DFT results

formula; space group; case; functional; remark; ω_max(Γ) [1/cm]
K3MoO3F3; No. 146; -; DFT (PBEsol); without LO-TO splitting; 889
LaCr2Si2C; P4/mmm; -1% uniaxial strain along [001]; HSE06 hybrid DFT; without LO-TO splitting; 496